Simulation summary

[ωB97M-V//ωB97X-D3(BJ)] gas-phase DI channel e⁻ + GaHFCl → 2e⁻ + GaFCl⁺ + H (remark: not checked against measurements): thermodynamic threshold energy at 0 K = 11.95 eV
[ωB97M-V//ωB97X-D3(BJ)] the gas-phase dissociative electron attachment e⁻ + BMe(NMe2)2 → B(NMe2)2 + CH3⁻ (remark: not checked against measurements): thermodynamic threshold energy at 0 K = 4.32 eV
[ωB97M-V//ωB97X-D3(BJ)] dissociative ionization of gaseous TiF₂Cl into TiFCl + F⁺ + 2 e⁻ by electron impact (remark: not checked against measurements): thermodynamic threshold energy at 0 K = 23.60 eV
[r2SCAN-D4//ωB97X-D3(BJ)] H-loss channel forming Ge(OH)₃⁻ in DEA to gaseous GeH(OH)₃ (remark: not checked against measurements): thermodynamic threshold energy at 0 K = 0.98 eV
[ωB97M-V//ωB97X-D3(BJ)] gas-phase dissociative electron attachment e⁻ + InMeF → InF + CH3⁻ (remark: not checked against measurements): thermodynamic threshold energy at 0 K = 0.46 eV
[PBE0-D3(BJ)//ωB97X-D3(BJ)] gas-phase dissociative electron attachment e⁻ + SiMe2F → SiMeF + CH3⁻ (remark: not checked against measurements): thermodynamic threshold energy at 0 K = 2.57 eV
[CCSD(T)//ωB97X-D3(BJ)] gas-phase DI channel e⁻ + InFI₂ → 2e⁻ + InI₂⁺ + F (remark: not checked against measurements): thermodynamic threshold energy at 0 K = 11.87 eV
[ωB97M-V//ωB97X-D3(BJ)] the gas-phase dissociative electron attachment e⁻ + AlCl(OEt) → AlCl + OEt⁻ (remark: not checked against measurements): thermodynamic threshold energy at 0 K = 1.01 eV
[CCSD(T)//ωB97X-D3(BJ)] the gas-phase dissociative ionization e⁻ + TeOF4 → TeOF3⁺ + F + 2 e⁻ (remark: not checked against measurements; a ground state's spin is unsure): thermodynamic threshold energy at 0 K = 14.42 eV
[r2SCAN-D4//ωB97X-D3(BJ)] the gas-phase dissociative ionization e⁻ + Ir(Me-amd)(CO)2 → Ir(Me-amd)(CO) + CO⁺ + 2 e⁻, Me-amd: N,N'-dimethylacetamidinato (remark: not checked against measurements): thermodynamic threshold energy at 0 K = 16.95 eV
[B2GP-PLYP-D3(BJ)//ωB97X-D3(BJ)] the gas-phase ion-pair formation e⁻ + TiF4(PH3) → TiF4⁻ + PH3⁺ + e⁻ (remark: not checked against measurements): thermodynamic threshold energy at 0 K = 8.32 eV
[B2GP-PLYP-D3(BJ)//ωB97X-D3(BJ)] H-loss channel forming RuF₂⁻ in DEA to gaseous RuHF₂ (remark: not checked against measurements): thermodynamic threshold energy at 0 K = 0.22 eV